amorphous In-Zn oxide (In:Zn = 1:5), Zn atom (bonded to 4 O; 2.54 Å from the defect) at an O vacancy holding two H (charge +2; as one H on metal and a hydroxyl; the missing O was bonded to 4 Zn; nearest metals Zn at 1.7 Å, Zn at 2.0 Å, Zn at 2.2 Å, Zn at 2.6 Å and In at 3.1 Å) by LAK on r²SCAN geometries (remark: such values missed their lab check; a learned potential made the glass; includes a lasting rearrangement of the glass; the sign means little, as η is near 1) -> quadrupole coupling C_Q of ⁶⁷Zn -24.1 MHz
indium zinc oxide (amorphous, 1 In per 2 Zn), Zn atom (bonded to 4 O; 2.36 Å from the defect) at an O vacancy holding one H (charge -1; as H on metal; the missing O was bonded to 2 In and 2 Zn; nearest metals Zn at 1.9 Å, In at 2.1 Å, Zn at 2.4 Å, In at 2.5 Å and Zn at 2.9 Å) by LAK on r²SCAN geometries (remark: such values missed their lab check; a learned potential made the glass; it may ionize in a larger cell; metals trap two of the electrons, and in HSE06 such forms are almost never as stable as charge +1; includes a lasting rearrangement of the glass) -> quadrupole coupling C_Q of ⁶⁷Zn 40.6 MHz
amorphous Ga-Zn oxide (Ga:Zn = 1:5), Zn atom (bonded to 4 O; 3.22 Å from the defect) at an O vacancy (charge 0; the missing O was bonded to 1 Ga and 3 Zn; nearest metals Zn at 1.5 Å, Zn at 1.6 Å, Zn at 1.6 Å, Ga at 2.6 Å and Zn at 3.2 Å) by HSE06 on r²SCAN geometries (remark: such values missed their lab check; a learned potential made the glass) -> quadrupole coupling C_Q of ⁶⁷Zn 38.9 MHz
non-crystalline In–Ga–Zn oxide with [In]:[Ga]:[Zn] = 1:3:6, Zn atom (bonded to 4 O; 2.96 Å from the defect) at interstitial H (charge -1; as a hydroxyl; nearest metals Ga at 2.3 Å, Zn at 2.3 Å, Zn at 2.6 Å, Zn at 2.7 Å and Zn at 2.8 Å) by LAK on r²SCAN geometries (remark: such values missed their lab check; a learned potential made the glass; metals trap two of the electrons, and in HSE06 such forms are almost never as stable as charge +1; the sign means little, as η is near 1) -> quadrupole coupling C_Q of ⁶⁷Zn -14.9 MHz